crystal; case; theory; remark; initial-state O 1s binding-energy shift (relative to its element's mean in the defect-free film) [eV]; initial-state O 1s binding-energy shift (relative to the same atom without the defect) [eV]
amorphous In-Ga-Zn oxide (In:Ga:Zn = 2:1:2); "O atom (bonded to 2 In and 2 Zn; 3.01 Å from the defect) at interstitial H (charge -1; as H on metal; nearest metals Zn at 1.6 Å, In at 2.0 Å, Zn at 2.8 Å, Zn at 3.5 Å and Zn at 3.6 Å)"; r2SCAN meta-GGA; "not checked against measurements; a learned potential made the glass; usually not the lowest form at this charge; without the cell's charged background, about 0.2 eV higher per unit of positive charge; with the core hole its sign may differ"; -0.42; -0.15
a-In–Ga–Zn–O with cation ratio In:Ga:Zn = 4:2:3; "O atom (bonded to 2 In and 1 Zn; to 2 In and 2 Zn without the defect; 2.73 Å from the defect) at an O vacancy holding two H (charge +2; as one H on metal and a hydroxyl; the missing O was bonded to 3 In; nearest metals In at 2.1 Å, In at 2.5 Å, Zn at 2.8 Å, In at 2.9 Å and Zn at 3.4 Å)"; r2SCAN meta-GGA; "not checked against measurements; a learned potential made the glass; without the cell's charged background, about 0.2 eV higher per unit of positive charge; with the core hole its sign may differ"; 0.01; 0.09
a-In–Ga–Zn–O with cation ratio In:Ga:Zn = 5:1:3; "O atom (bonded to 3 In; 1.51 Å from the defect) at interstitial H (charge -1; as a hydroxyl; nearest metals Zn at 2.4 Å, In at 2.6 Å, In at 2.7 Å, In at 2.7 Å and In at 2.8 Å)"; r2SCAN meta-GGA; "not checked against measurements; a learned potential made the glass; it may ionize in a larger cell; metals trap two of the electrons, and in HSE06 such forms are almost never as stable as charge +1; without the cell's charged background, about 0.2 eV higher per unit of positive charge; with the core hole its sign may differ"; -0.13; 0.40
a-In–Ga–Zn–O with cation ratio In:Ga:Zn = 10:1:1; "O atom (bonded to 4 In; 3.06 Å from the defect) at an O vacancy holding one H (charge +1; as H on metal; the missing O was bonded to 3 In; nearest metals In at 2.0 Å, In at 2.3 Å, In at 2.4 Å, In at 3.1 Å and In at 3.6 Å)"; r2SCAN meta-GGA; "not checked against measurements; a learned potential made the glass; without the cell's charged background, about 0.2 eV higher per unit of positive charge; with the core hole its sign may differ"; 0.17; 0.01
InGaZnO₄ (amorphous, low density, 5.53 g/cm³); "O atom (bonded to 2 In, 1 Ga and 1 Zn; 3.24 Å from the defect) at interstitial H (charge -1; as a hydroxyl; nearest metals Zn at 2.5 Å, Zn at 2.5 Å, In at 2.6 Å, Ga at 2.7 Å and Ga at 2.9 Å)"; r2SCAN meta-GGA; "not checked against measurements; a learned potential made the glass; metals trap two of the electrons, and in HSE06 such forms are almost never as stable as charge +1; without the cell's charged background, about 0.2 eV higher per unit of positive charge; with the core hole its sign may differ"; 0.19; -0.32
amorphous In-Ga-Zn oxide (In:Ga:Zn = 1:1:4); "O atom (bonded to 1 Ga and 3 Zn; 3.62 Å from the defect) at interstitial H (charge +1; as a hydroxyl; nearest metals Zn at 2.3 Å, Zn at 2.4 Å, Zn at 2.4 Å, In at 2.5 Å and Zn at 2.6 Å)"; r2SCAN meta-GGA; "not checked against measurements; a learned potential made the glass; includes a lasting rearrangement of the glass; without the cell's charged background, about 0.2 eV higher per unit of positive charge; with the core hole its sign may differ"; 0.21; -0.08
a-In–Ga–Zn–O with cation ratio In:Ga:Zn = 2:2:1; "O atom (bonded to 1 In and 2 Ga; 2.70 Å from the defect) at interstitial H (charge -1; as a hydroxyl; nearest metals Ga at 2.3 Å, In at 2.6 Å, In at 2.7 Å, Ga at 2.7 Å and In at 2.9 Å)"; r2SCAN meta-GGA; "not checked against measurements; a learned potential made the glass; the structure isn't a minimum in HSE06; metals trap two of the electrons, and in HSE06 such forms are almost never as stable as charge +1; without the cell's charged background, about 0.2 eV higher per unit of positive charge; with the core hole its sign may differ"; 0.07; 0.08
a-In–Ga–Zn–O with cation ratio In:Ga:Zn = 4:1:1; "O atom (bonded to 2 In and 2 Zn; 3.96 Å from the defect) at interstitial H (charge +1; as a hydroxyl; nearest metals Zn at 2.5 Å, In at 2.6 Å, Ga at 2.6 Å, In at 2.7 Å and In at 3.0 Å)"; r2SCAN meta-GGA; "not checked against measurements; a learned potential made the glass; without the cell's charged background, about 0.2 eV higher per unit of positive charge; with the core hole its sign may differ"; -0.08; -0.07
amorphous In-Ga-Zn oxide (In:Ga:Zn = 3:1:1); "O atom (bonded to 3 In and 1 Ga; 3.17 Å from the defect) at an O vacancy holding one H (charge +1; as H on metal; the missing O was bonded to 2 In and 1 Zn; nearest metals In at 1.8 Å, Zn at 1.9 Å, In at 2.1 Å, In at 3.3 Å and Zn at 3.4 Å)"; r2SCAN meta-GGA; "not checked against measurements; a learned potential made the glass; includes a lasting rearrangement of the glass; without the cell's charged background, about 0.2 eV higher per unit of positive charge; with the core hole its sign may differ"; -0.02; 0.13
amorphous In2O3; "O atom (bonded to 3 In; 3.75 Å from the defect) at interstitial H (charge -1; as H on metal; nearest metals In at 1.8 Å, In at 1.9 Å, In at 2.8 Å, In at 2.9 Å and In at 3.5 Å)"; r2SCAN meta-GGA; "not checked against measurements; a learned potential made the glass; usually not the lowest form at this charge; without the cell's charged background, about 0.2 eV higher per unit of positive charge; with the core hole its sign may differ"; 0.14; 0.09
amorphous In-Ga oxide (In:Ga = 2:1); "O atom (bonded to 4 In; to 5 In without the defect; 2.65 Å from the defect) at an O vacancy holding two H (charge 0; as two H on metals; the missing O was bonded to 4 In; nearest metals In at 2.1 Å, In at 2.2 Å, In at 2.6 Å, In at 2.6 Å and In at 3.5 Å)"; r2SCAN meta-GGA; "not checked against measurements; a learned potential made the glass; with the core hole its sign may differ"; 0.02; 0.03
amorphous In-Ga-Zn oxide (In:Ga:Zn = 1:3:6); "O atom (bonded to 3 Ga; 3.25 Å from the defect) at an O vacancy (charge +2; the missing O was bonded to 1 Ga and 3 Zn; nearest metals Zn at 2.2 Å, Ga at 2.5 Å, Zn at 2.6 Å, Zn at 2.7 Å and Zn at 3.4 Å)"; r2SCAN meta-GGA; "not checked against measurements; a learned potential made the glass; without the cell's charged background, about 0.2 eV higher per unit of positive charge; with the core hole its sign may differ"; 0.92; 0.16